crystal & symmetry & system & theory & remark & principal component of A(¹⁷O) with the smallest absolute value [MHz] & oxygen-17 hyperfine interaction tensor eigenvalue with the middle absolute value [MHz] & ¹⁷O principal hyperfine coupling constant (largest in magnitude) [MHz] & core correction A_1c to the ¹⁷O Fermi-contact hyperfine coupling [MHz] \\
\hline
polar orthorhombic hafnia & Pca2_1 & In on the Hf site, charge +1, spin 1, about C1 symmetry, nucleus: O with 2 Hf at 2.12 to 2.18 Å, 1 In at 2.33 Å and 1 O at 2.42 Å, with the most spin & HSE06 & a lower, rearranged state exists; the electron may be partly the host's own & 30.8 & 32.5 & -134 & 47.6 \\